Simulation summary

BEEF-vdW run on SrPtSbAs (Amm2) finished: calculated band gap = 0.0 eV
PBEsol run on magnesium lanthanum palladium silicide MgLaPdSi2 (I-4m2) finished: lowest optical phonon at the zone centre (negative if imaginary) = 116.2 cm⁻¹
r²SCAN+D3(BJ) run on As5Te7I (P1) finished: lattice constant a = 3.986 Å, lattice constant b = 7.544 Å, lattice constant c = 13.92 Å
rMS-RPBEl run on YNiAu intermetallic (P2_1/c) (remark: doubtful: it includes the strain energy of another functional's geometry) finished: formation energy = -0.6 eV per atom
EAM (force field) run on Ti2CuAl3 intermetallic (P6_3/mmc) (remark: doubtful: it relaxed to a cell whose proportions differ from the given one's by over 8%) finished: volume = 16 Å³ per atom
rVV10 run on Mg5AgZn2 intermetallic (Fmmm), Al_Zn, 1/8 substitution (remark: doubtful: it includes the strain energy of another functional's geometry) finished: substitution energy = 0.5 eV
r²SCAN+SOC run on YSc2Al6 intermetallic (P6/mmm), (10-10)-oriented surface, 20.1 Å thick layer (remark: doubtful: it includes the strain energy of another functional's geometry) finished: surface energy = 1.3 J/m²
BEEF-vdW run on CaAuZn2 intermetallic, (010) film, roughly 10 angstroms thick, using the ordered phase's crystallographic axes, outermost calcium atoms replaced by magnesium finished: calculated band gap = 0.0 eV